[scalar-relativistic MP2] two-atom system of uncharged Cl and I in free space, lowest electronic state found, relative to the separate atoms (remark: not checked against measurements): interaction energy (1.5 Å apart) = 19.46 eV, interaction energy (1.6 Å apart) = 11.31 eV, interaction energy (1.8 Å apart) = 2.418 eV, interaction energy (2 Å apart) = -1.172 eV, interaction energy (2.2 Å apart) = -2.319 eV
[rev-vdW-DF2] Co(acac)2 adsorbed on Si-terminated CoSi2(111), acac: acetylacetonate (remark: this method missed its lab check): adsorption energy (negative if bound) = -1.98 eV, formation energy (against Co(s), CH4(g), H2O(g) and H2(g)) = 9.40 eV
[ωB97M-V/SMD//B3LYP-D4] the aqueous cleavage of the Si-Si bond of SiH(OH)-SiH2 in the ring SiH(OH)(SiH2)4 (a cluster model of amorphous silicon) by HF, 3 further explicit waters, etchant at 1 mol/L, associative path (remark: this method missed its lab check; the change with temperature is unreliable): Gibbs energy barrier at 80 °C (largest rise from the reactants or any minimum reached first) = 75.9 kJ/mol, log10 of the Eyring rate per bond in s⁻¹ (80 °C, 1 mol/L of etchant) = 1.6
[hybrid DFT (HSE06)] indium gallium zinc oxide (InGaZnO4) (P2/m, #10), complex formed by oxygen-site nitrogen and the indium vacancy, Ga and Zn ordered in rows, charge 0, spin 1, on the In site with 6 O at a mean 2.19 Å and the O site with 1 Ga and 3 In at a mean 2.15 Å, about C1 symmetry, nucleus: O with 1 N at 1.23 Å, part of the defect, 1.23 Å from the atom with the most spin: net p spin on the atom (in its PAW sphere) = 0.714 electrons
[LAK on r2SCAN geometries] non-crystalline In–Ga–Zn oxide with [In]:[Ga]:[Zn] = 1:3:6, O atom (of a hydroxyl; neighbours Ga at 2.06 Å (which has 5 O), Zn at 2.07 Å (4 O), In at 2.36 Å (5 O); H at 0.976 Å; 0.98 Å from the defect) at an O vacancy holding two H (charge +2; as one H on metal and a hydroxyl; the missing O was bonded to 1 In, 1 Ga and 1 Zn; nearest metals Ga at 2.1 Å, Zn at 2.5 Å, In at 2.7 Å, Zn at 3.3 Å and Ga at 3.5 Å) (remark: such values missed their lab check; a learned potential made the glass): quadrupole coupling C_Q of ¹⁷O = -5.87 MHz, field-gradient asymmetry η = 0.47
[RPBE//r2SCAN+rVV10] amorphous SiO2 with a surface OH density of 4.1 nm⁻², etch step (*O)SiF3 + H2O(g) + H2O(g) → *OH + H2O(g) + SiF3(OH)(g) (H2O breaking the last Si-O back bond, with a second H2O as the proton's relay; once the site has reacted with 2 HF), at the Si that starts bonded to F at 1.56, F at 1.57, F at 1.57 and O at 1.60 Å, whose 1.60 Å bond breaks, 1.45 nm² cell (remark: r2SCAN+rVV10 missed its lab check on barriers; one patch of a glass that a learned potential made; one site of one small amorphous model; the surface is metastable, as it has a lower form): activation barrier (from the adsorbed state) = 0.48 eV, transition-state energy (relative to the separated reactants) = 0.29 eV, reverse barrier (from the adsorbed products) = 0.36 eV, overall barrier (largest rise from any state to a later one, desorption included) = 0.51 eV
[r2SCAN+rVV10] NH2/NH-terminated amorphous Si3N4 (4.3 NH2/nm², 4.3 NH/nm²), reaction N-H* + Ru(cymene)(chd) → N-Ru(chd)(cymene·H)* (Ru(cymene)(chd) = (1,3-cyclohexadiene)(p-cymene)ruthenium), 1.16 nm² cell (remark: its edge-sharing tetrahedra may be unusually reactive; one patch of a glass that a learned potential made; the slab has a lower form): length of the new H-C bond in the product = 1.19 Å, length of the new Ru-N bond in the product = 2.13 Å
[r2SCAN+rVV10] tetragonal (P42/nmc) Hf0.5Zr0.5O2 with Al on 6.25% of the cation sites and compensating vacancies on 1.56% of the O sites, clamped to the polar phase's (111) plane at +3% biaxial strain, in its own lowest orientation, one quasi-random Hf15Zr15Al2O63 cell (remark: the tetragonal cell is distorted, and is tetragonal only on average): mean Born effective charge of Al = 3.20 e, mean Born effective charge of Hf = 5.14 e, mean Born effective charge of Zr = 5.30 e, mean Born effective charge of O = -2.59 e
[RPBE//rev-vdW-DF2] reaction MoO2F2* + B* → MoO2F* + BF* on Mo(110) precovered with 23.2 B per nm², 1.12 nm² cell: activation barrier from the separately adsorbed reactants = 0.77 eV
[r2SCAN+rVV10] free-standing (110) slab of polar orthorhombic (Pca21) HfO2 with 8 cation layers, polar axis c, at -1.5% biaxial strain, bare (remark: not checked against measurements): in-plane stress along the cell's 4.96 Å edge (of the equally strained bulk crystal, positive if tensile) = -7.01 GPa, in-plane stress perpendicular to the cell's 4.96 Å edge (of the equally strained bulk crystal, positive if tensile) = -7.79 GPa, in-plane shear stress magnitude along the cell's 4.96 Å edge (of the equally strained bulk crystal) = 0.02 GPa, surface stress along the cell's 4.96 Å edge (positive if tensile) = -2.96 N/m, surface stress perpendicular to the cell's 4.96 Å edge (positive if tensile) = 0.90 N/m, magnitude of the shear surface stress along the cell's 4.96 Å edge = 0.01 N/m
[r2SCAN-D4/SMD//B3LYP-D4] hydrolysis of the Si–N bond in the SiCN cluster model Si(OH)3-NHCH3 by H2O in aqueous solution, 3 further explicit waters, in pure water, an alternative to the lowest path found, associative path (remark: this method missed its lab check; ωB97M-V's Si-N barriers are far below those from measured etch rates): Gibbs energy barrier at 25 °C (largest rise from the reactants or any minimum reached first) = 40.9 kJ/mol
[r2SCAN+rVV10] Ta(NMe2)5 adsorbed on bare C54-TiSi2(001), coverage 0.64 per nm², reacted: split into TaC8H24N4 (on Si and Ti) and C2H6N (on Ti), 1 Ta-N bond opened (remark: not checked against measurements; the thin slab distorts; the surface is metastable, as it has a lower form; other products may be lower): reactive adsorption energy from the gas (negative if exothermic) = -3.61 eV
[binary-encounter-Bethe (BEB) theory on Hartree-Fock orbitals with an ωB97M-V threshold] gaseous SeCl(SMe), name: chloro(methanethiolato)selenium (remark: not checked against measurements): electron-impact ionization rate coefficient (Maxwellian electrons, kT = 2 eV) = 4.9e-16 m³/s, electron-impact ionization rate coefficient (Maxwellian electrons, kT = 3 eV) = 3.6e-15 m³/s, electron-impact ionization rate coefficient (Maxwellian electrons, kT = 5 eV) = 2.1e-14 m³/s, electron-impact ionization rate coefficient (Maxwellian electrons, kT = 10 eV) = 1e-13 m³/s
[r2SCAN+rVV10] Mo_3/ML-MoTe2 (ML = monolayer), unreacted with the surface (remark: this method missed its lab check; the flat form isn't level): energy of the heaped or upright form less the flat-lying form = 0.22 eV
[scalar-relativistic LDA] an isolated pair of neutral Nb and Hf atoms, lowest electronic state found, relative to the separate atoms (remark: not checked against measurements): interaction energy (0.35 Å apart) = 9895.7 eV, interaction energy (0.4 Å apart) = 6777.0 eV, interaction energy (0.45 Å apart) = 4755.7 eV, interaction energy (0.5 Å apart) = 3354.0 eV, interaction energy (0.6 Å apart) = 1747.8 eV, interaction energy (0.7 Å apart) = 986.5 eV
[DFT (r2SCAN)] amorphous In-Ga oxide (In:Ga = 3:1), O atom (bonded to 2 In and 1 Ga at 1.81 to 2.07 Å), defect-free, quenched sample 3 (remark: such values missed their lab check; a learned potential made the glass): quadrupole coupling C_Q of ¹⁷O = 6.28 MHz, field-gradient asymmetry η = 0.07
[r2SCAN molecular dynamics] graphite(0001), one impact of a neutral 56 eV Ar atom, incident along the normal, aimed at a point 0.1 Å from the highest C atom, on a line that passes 0.10 Å from C at the top and 1.36 Å from C at the top, slab at 0 K, depths below the host's highest atom, negative above it (remark: one trajectory, not a mean): distance from the projectile to its nearest atom (at 0.8 fs) = 3.42 Å, distance from the projectile to its nearest atom (at 4.7 fs) = 2.77 Å, distance from the projectile to its nearest atom (at 8.7 fs) = 2.13 Å, distance from the projectile to its nearest atom (at 12.9 fs) = 1.55 Å, distance from the projectile to its nearest atom (at 16.7 fs) = 1.23 Å, distance from the projectile to its nearest atom (at 18.7 fs) = 1.28 Å
[r2SCAN+rVV10] GaMe3 adsorbed on Si(111), with one CH3 on each top Si atom, coverage 0.87 per nm², intact: shortest nonbonded distance from adsorbate Ga to surface C = 3.03 Å
[rev-vdW-DF2] gaseous Sn(C7H15N2O)2 (C7H15N2O has SMILES CN(C)C([O-])=NC(C)(C)C), from the crystal with space group P-1, 2 formula units per primitive cell: dipole moment = 3.76 D, lowest harmonic wavenumber = 25 cm-1, mean Sn-O bond length = 2.208 Å, mean Sn-N bond length = 2.358 Å
[ωB97M-V/SMD//B3LYP-D4 with no outer waters] aqueous [RuF6]³⁻, octahedral, doublet: intrinsic atomic orbital charge on Ru = 1.56 e, mean intrinsic atomic orbital charge per F ligand = -0.76 e, spin population on Ru = 0.92
[CCSD(T)//ωB97X-D3(BJ)] reaction MoF4(NH2)(g) + e⁻ → MoF4⁻(g) + NH2⁺(g) + e⁻ (remark: not checked against measurements; some of this molecule's thresholds have a large triples correction): thermochemical threshold energy at 0 K = 11.66 eV
[CCSD(T)//ωB97X-D3(BJ)] gaseous WO2(OMe), name: methoxodioxotungsten (remark: not checked against measurements): vertical ionization energy = 9.22 eV, adiabatic ionization energy = 8.67 eV, vertical electron affinity = 1.85 eV, adiabatic electron affinity = 2.10 eV, anion vertical detachment energy = 2.20 eV
[DFT-LDA] wurtzite GaN with Gd on 8.33% of the cation sites, (0001) film at -3% biaxial strain, one quasi-random Ga44Gd4N48 cell, uniform polarization reversal through the layered hexagonal structure (remark: not checked against measurements): switching barrier = 602.1 meV per formula unit, energy of the reversed state relative to the start, with the dopants left in place = 0.3 meV per formula unit
[B3LYP-D4/C-PCM] the aqueous cleavage of the In-N bond of InCl2(H2O)-NH2 (a cluster model of InN) by H3PO4, 3 further explicit waters, etchant at 1 mol/L, a path on which the metal first binds the new group (remark: this method missed its lab check; the metal has fewer neighbors than in many solids, so may react far more easily than its film; the metal may hold too few waters; ωB97M-V's barriers on metals are below measured ones): Gibbs energy rise at 25 °C (between the two points that set ωB97M-V's barrier) = 64.0 kJ/mol
[r2SCAN+rVV10] bare NiO(100) surface, etch step *Ni + *OH + HCl(g) → *Ni-Cl + H2O(g) (HCl turning OH into H2O; once the site has reacted with 1 HCl), 1.38 nm² cell (remark: not checked against measurements; no Hubbard U; other bonds change too): reaction energy (from the separated reactants to the separated products, at the best site found) = -0.08 eV
[ωB97M-V//ωB97X-D3(BJ)] neutral loss of H from rearranged gaseous ZrH2F2⁺ yielding the fragment ion ZrHF2⁺ (remark: not checked against measurements): dissociation energy at 0 K = 2.22 eV
[rev-vdW-DF2//r2SCAN+rVV10] bare Ru(0001), (2,4-dimethylpentadienyl)(ethylcyclopentadienyl)ruthenium adsorbed on a full inhibitor layer of pyridine (bound by pyridine → pyridine*; 2.5 per nm²), 1.57 nm² cell (remark: not checked against measurements): molecular adsorption energy (negative if bound) = -0.75 eV
[rev-vdW-DF2] O atom adsorbed on bare RuO2(110), coverage 0.85 per nm² (remark: the same calculation in r2SCAN+rVV10 missed its lab check; may include a change of the slab's magnetic state): adsorption energy (negative if bound) = -4.28 eV, adsorption energy (against half a free O2 molecule) = -1.19 eV
[a collision-limit estimate on PBE0-D3(BJ)] gas-phase reaction [Ga(SH)3]2 → 2 Ga(SH)3 (remark: not checked against measurements): log10 of an upper bound on the high-pressure rate constant in s⁻¹ (200 °C) = 7.5, log10 of an upper bound on the high-pressure rate constant in s⁻¹ (300 °C) = 9.4, log10 of an upper bound on the high-pressure rate constant in s⁻¹ (400 °C) = 10.8
[harmonic transition-state theory on rev-vdW-DF2] the reaction CH3CH(CH3)NC(CH3)NC(CH2)CH2* → CH3C(CH3)NC(CH3)NC(CH2)CH2* + H* on Cu(111) (remark: this method missed its lab check on barriers): log10 of the forward rate constant in s⁻¹ (200 °C) = 1.7, log10 of the forward rate constant in s⁻¹ (300 °C) = 3.7, log10 of the forward rate constant in s⁻¹ (400 °C) = 5.1, log10 of the backward rate constant in s⁻¹ (300 °C, per site at unit coverages) = 7.2
[r2SCAN + Boltzmann transport] S adatom on MnP-type NiSi(010), one per surface cell, 114 Å² surface cell (remark: this method missed its lab check on pure metals): diffuseness 1 - p of electron scattering (share of drift momentum lost, 0 if specular) = 0.652, added resistivity times thickness per surface of a thick film (averaged over current directions) = 14.14 μΩ cm nm, added resistivity times thickness per surface of a thick film (current along [100]) = 10.69 μΩ cm nm, added resistivity times thickness per surface of a thick film (current along [001]) = 17.60 μΩ cm nm, diffuse-scattering cross-section per defect = 29.5 Å², rise in resistivity times thickness over the clean surface's, scaled to one defect per nm² = 6.40 μΩ cm nm
[LAK on r2SCAN geometries] amorphous In-Ga-Zn oxide (In:Ga:Zn = 1:1:2), H atom (of a hydroxyl; nearest O at 1.002 and 1.56 Å; its O has Zn at 1.89 Å (which has 4 O), Zn at 1.94 Å (4 O), In at 2.29 Å (6 O)) at interstitial H (charge -1; as a hydroxyl; nearest metals Zn at 2.6 Å, Zn at 2.6 Å, Ga at 2.6 Å, Ga at 2.6 Å and In at 2.9 Å) (remark: such values missed their lab check, which had only other elements; a learned potential made the glass; metals trap two of the electrons, and in HSE06 such forms are almost never as stable as charge +1; includes a lasting rearrangement of the glass): quadrupole coupling C_Q of ²H = 0.180 MHz, field-gradient asymmetry η = 0.05